DFT results

An iron atom occupying a copper lattice site (site 1 of 2) in InCu₆Ag (#187) (substituted fraction x = 1/18) was studied in r2SCAN, where its substitutional energy equals 0.8 eV.